Simulation summary

| Formula | System | Functional | Remark | Nuclear quadrupole coupling constant C_Q of ¹⁷O [MHz] |
|---|---|---|---|---|
| amorphous InGaZnO4 of low density (4.75 g/cm³) | O atom (bonded to 1 In, 1 Ga and 2 Zn at 1.86 to 2.31 Å), defect-free, quenched sample 5 | LAK on r²SCAN geometries | such values missed their lab check; a learned potential made the glass | 3.21 |